First-principles data

With r2SCAN meta-GGA, we obtain for KAgC$_{2}$ (P4/mmm) a theoretical min. direct gap of 2.765 eV. With DSH, we obtain for Ba$_{2}$HgO$_{2}$Cl$_{2}$ (C2/m) (on the lattice of Sr2HgO2Cl2) a theoretical min. direct gap of 6.959 eV.